Computed values

rev-vdW-DF2//r2SCAN+rVV10 run on (111)-oriented TiN terminated by a full monolayer of NH instead of the next plane of nitrogen, reaction N-H* + HfCp(NMe2)3 → N-Hf(C5H5)(NMe2)2* + HNMe2 (HfCp(NMe2)3 = (cyclopentadienyl)tris(dimethylamido)hafnium), lateral cell area: 0.93 nm² (remark: r2SCAN+rVV10 missed its lab check on barriers; a higher saddle may lie on the way; crowded by its periodic images; the saddle covers only part of the step) finished: activation barrier (from the adsorbed state) = 1.70 eV, transition-state energy (relative to the separated reactants) = 0.91 eV
transition-state theory on optB88-vdW//r2SCAN+rVV10 run on a-HfO2 with an OH site density of 6.7 sites/nm², trimethylindium adsorbed on a full inhibitor layer of (dimethylamino)trimethylsilane (bound by SiMe3(NMe2) + H* → SiC3H9* + C2H7N; 2.5 per nm²), 1.19 nm² surface unit cell, gas-phase pressure of 10 Pa (remark: not checked against measurements; one patch of a glass that a learned potential made; with estimated vibrations) finished: log10 of the equilibrium fractional coverage by the intact molecule, ignoring reactions (250 °C) = -10.7
transition-state theory on r2SCAN+rVV10 run on α-cristobalite SiO2(101) with a surface Si-H density of 4.9 nm⁻², reaction Si-H* + Hf(NEtMe)4 → Si-Hf(NEtMe)3* + HNEtMe (Hf(NEtMe)4 = tetrakis(ethylmethylamido)hafnium), 1.63 nm² surface unit cell, gas-phase pressure of 10 Pa (remark: this method missed its lab check on sticking probabilities; with estimated vibrations) finished: log10 of the prefactor of the reaction from the adsorbed state in s⁻¹ (250 °C) = 8.7, log10 of the rate constant of the reaction from the adsorbed state in s⁻¹ (250 °C) = -3.8
transition-state theory on rev-vdW-DF2//r2SCAN+rVV10 run on bare Ru(0001), reaction Ru(tmm)(CO)3 → C7H5O3Ru* + H* (by C-H scission; Ru(tmm)(CO)3 = tricarbonyl(trimethylenemethane)ruthenium) at a full inhibitor layer of imidazole (bound by imidazole → C3H3N2* + ½ H2; 4.4 per nm²), less one molecule per cell,, 1.57 nm² cell, gas at 10 Pa (remark: not checked against measurements; assumes that the H is carried off; the top may be a constrained point on the way into the layer; with estimated vibrations) finished: log10 of the net rate per site in s⁻¹, ignoring competing reactions (150 °C) = -1.8, log10 of the net rate per site in s⁻¹, ignoring competing reactions (250 °C) = -1.7, log10 of the net rate per site in s⁻¹, ignoring competing reactions (350 °C) = -1.6
r2SCAN+rVV10 run on bare tungsten(110), reaction HfCl4 → HfCl3* + Cl* at a full inhibitor layer of phenylphosphonic acid (bound by PhPO3H2 → PC6H6O3* + ½ H2; 2.0 per nm²), lateral cell area: 1.48 nm² finished: Bader charge of the reacting W atom at the transition state = 0.31 e, Bader charge of the reacting Hf atom at the transition state = 2.49 e, Bader charge of the reacting Cl atom at the transition state = -0.63 e
r2SCAN+rVV10 run on bare copper(111), HfCl4 adsorbed on a full inhibitor layer of CF3C2H4SH (bound by CF3C2H4SH → C3H4SF3* + ½ H2; 6.1 per nm²), less one molecule per cell,, lateral cell area: 1.48 nm² (remark: not checked against measurements; the reference layer relaxed to a lower form) finished: molecular adsorption energy (negative if bound) = -0.44 eV
optB88-vdW//r2SCAN+rVV10 run on bare rhodium(111), MoO2Cl2 adsorbed on a full inhibitor layer of butanethiol (bound by BuSH → C4H9S* + ½ H2; 7.0 per nm²), lateral cell area: 0.99 nm² (remark: not checked against measurements; its electronic state is in doubt; r2SCAN+rVV10's magnetism here may be an artefact) finished: molecular adsorption energy (negative if bound) = -0.58 eV
ωB97M-V//r2SCAN+rVV10 run on a-Al2O3 with an OH site density of 7.2 sites/nm², reaction O-[C4H12NSi]* + MoO2(acac)2 → O-MoO(acac)2(O[C4H12NSi])* (MoO2(acac)2 = bis(acetylacetonato)dioxomolybdenum) at a full inhibitor layer of bis(dimethylamino)dimethylsilane (bound by SiMe2(NMe2)2 + H* → SiC4H12N* + C2H7N; 1.8 per nm²), lateral cell area: 1.11 nm² (remark: not checked against measurements; crowded by its periodic images; one patch of a glass that a learned potential made; the slab has a lower form) finished: activation barrier (from the adsorbed state) = 2.83 eV
r2SCAN+rVV10 run on model native oxide of Mo: a-MoO3, 4.1 OH nm⁻², bis(ethylcyclopentadienyl)ruthenium adsorbed on a full inhibitor layer of butylphosphonic acid (bound by BuPO3H2 + OH* → PC4H10O3* + H2O; 3.4 per nm²), lateral cell area: 1.46 nm² (remark: one patch of a glass that a learned potential made) finished: shortest distance from the molecule's H to an inhibitor's H = 2.24 Å, height of the precursor's Ru above the undisturbed layer's top heavy atom = 0.6 Å, net Bader charge of the adsorbed molecule = 0.13 e